Task: estimate the r2SCAN+rVV10 result for a vacuum-separated Hf0.5Zr0.5O2 (001) slab containing 4 cation planes and constructed from the nonpolar orthorhombic structure (space group Pbcn) (indices defined for lattice constants 5.0, 5.7, 5.2 Å, hafnium and zirconium occupying alternate planes, nothing adsorbed) (remark: not checked against measurements).
Answer: surface formation energy (mean of both faces) 1.9 J m-2, energy with respect to the bulk monoclinic (P21/c) phase 976.7 meV per cation, polymorph energy of the bulk from which the slab was cut, measured from the monoclinic (P21/c) bulk 131.8 meV per cation and vacuum-level difference ΔE_vac between the two sides (absolute value) 0.00 eV

Task: estimate the r2SCAN on r2SCAN+rVV10 geometries result for an unsupported (100) nanosheet comprising 8 cationic layers of orthorhombic Pca21-ZrO2 (polar along c, each face carrying 2 × 2 F in place of 2 O per 26 Å²) (remark: not checked against measurements).
Answer: surface formation energy (mean of both faces, relative to the crystal and free HF and H2O at 0 K) -1.2 J m-2, formation energy relative to bulk monoclinic P21/c and gas-phase HF and H2O at 0 K -199.0 meV per cation, polymorph energy of the bulk from which the slab was cut, measured from the monoclinic (P21/c) bulk 50.0 meV per cation, formation energy of the F-substituted slab from the clean slab and HF with loss of H2O, per O replaced by 2 F (negative if favourable) -2.210 eV and vacuum-level difference ΔE_vac between the two sides (absolute value) 0.00 eV